First-principles data

1. interstitial H in non-crystalline In-Mg oxide of metal ratio In:Mg = 5:1: HSE06 (relaxed in HSE06) (remark: a learned potential made the glass; not checked against measurements) standard deviation among sites of the lowest single-hop oxygen-to-oxygen proton hopping barrier, charge state +1 0.17 eV